When MoCl₅ on amorphous SiO₂ with 2.1 trimethylsiloxy (OSiMe3) and 2.1 OH groups per nm² (coverage 0.69 per nm², intact) is calculated with r2SCAN+rVV10 (remark: not checked against measurements; distant slab atoms move, so it may depend on the cell's size; one small patch, and a learned potential made the glass; the surface is metastable, as it has a lower form), the adsorption energy, defined as E(adsorbate/surface) − E(surface) − E(free adsorbate) is -0.88 eV.